First-principles data

We ran r2SCAN meta-GGA on the fcc Rh(111) / 3.6 H atoms per nm² / fcc Rh(111) junction (listed from the bottom up, close-packed rows parallel, the two leads aligned) (remark: this method missed its lab check; an idealized interface; it has moments that may be an artifact) and found that its lowest work of separation over all cuts is 3.99 J m⁻².
We ran r2SCAN meta-GGA on the (31-42) twin boundary in WC-type WC (remark: not checked against measurements) and found that its separation energy is 4.68 J m⁻².
We ran RPBE on a junction of two fcc Ir(001) electrodes with 6.8 F atoms per nm² between them (listed from the bottom up, close-packed rows parallel) (remark: the same calculation in r2SCAN missed its lab check; an idealized interface; the parted faces rebuild; a lower structure may exist) and found that its lowest work of separation over all cuts is 2.22 J m⁻².
We ran r2SCAN meta-GGA on the hcp Ru(0001) / 15.9 O atoms per nm² / fcc Rh(111) junction (listed from the bottom up, strained by up to 0.3%, close-packed rows parallel) (remark: this method missed its lab check; an idealized interface; it has moments that may be an artifact) and found that its lowest work of separation over all cuts is 1.31 J m⁻².
When the (31-41) TB in WC-type TaN is calculated with DFT (PBEsol) (remark: not checked against measurements), the separation energy is 3.54 J m⁻².
We ran RPBE on the Σ57 (445)[1-10] symmetric tilt grain boundary in bcc Mo (remark: not checked against measurements) and found that its separation energy is 3.80 J m⁻².
When the Σ41 (540)[001] symmetric tilt grain boundary in fcc Cu is calculated with DFT (PBEsol) (remark: not checked against measurements; a lower structure may exist; may depend on the cell's size), the separation energy is 3.40 J m⁻².
We ran r2SCAN meta-GGA on the Σ25 (534)[11-2] symmetric tilt grain boundary in CsCl-type RuAl (remark: not checked against measurements) and found that its separation energy is 4.24 J m⁻².